DFT results

At the r2SCAN meta-GGA level, a (011)-oriented surface of CaLaMnNbO$_6$ [Pc] (remark: may be polar) shows a surface energy σ of 1.20 J m⁻².